Simulation summary

Within SevenNet-l3i5+D3(BJ) (machine-learned potential), Cu$_{4}$ZnHgGe$_{2}$S$_{2}$Se$_{6}$ (No. 8) ((001) in-plane biaxial strain of +3%, no out-of-plane cell relaxation) is found to have a strain-induced change in total energy of 16.75 meV/atom and an average in-plane normal stress (+ tensile, − compressive) of 3.905 GPa. Fe2Pt7 (P-31m) (+0.5% uniaxial strain along [0001]) was studied in DFT-PBEsol, where its strain-induced change in total energy equals 0.363 meV/atom and its uniaxial normal stress (compression negative) equals 1.466 GPa. calcium ferrite-type CaAl2O4 (Pnma) (-3% biaxial strain in the (001) plane) was studied in DFT-r2SCAN (remark: doubtful), where its strain-induced change in total energy equals 24.27 meV/atom. Within PET-OMat-S (machine-learned potential), RbPrS$_{2}$ (No. 166) ((0001) in-plane biaxial strain of +1.5%, no out-of-plane cell relaxation) is found to have a strain-induced change in total energy of 4.106 meV/atom and an average in-plane normal stress (+ tensile, − compressive) of 1.406 GPa.